First-principles data

## vacuum-separated Hf0.5Zr0.5O2 (011) slab containing 8 cation planes and constructed from the non-centrosymmetric orthorhombic structure (space group Pca2_1), polar axis c, Hf and Zr in alternate planes, at -3% biaxial strain, bare, faces named by its polarization as cut
r2SCAN on r2SCAN+rVV10 geometries results
remark: not checked against measurements
energy of the equally strained crystal that it was cut from relative to the bulk monoclinic (P21/c) phase without strain: 141.7 meV per cation

## freestanding (001)-oriented tetragonal ZrO2 (P42/nmc) thin film with a thickness of 6 cation layers, symmetry-constrained bare slab at +3% biaxial strain, indexed to a 3.6 × 3.6 × 5.2 Å cell
r2SCAN on r2SCAN+rVV10 geometries results
remark: not checked against measurements
energy of the equally strained crystal that it was cut from relative to the bulk monoclinic (P21/c) phase without strain: 170.8 meV per cation

## a free-standing (112) film of 8 cation layers cut from tetragonal (P42/nmc) HfO2, indexed on a 3.6 × 3.6 × 5.2 Å cell, at +1.5% biaxial strain, bare
HSE06 on r2SCAN+rVV10 geometries results
remark: not checked against measurements
energy of the equally strained crystal that it was cut from relative to the bulk monoclinic (P21/c) phase without strain: 166.6 meV per cation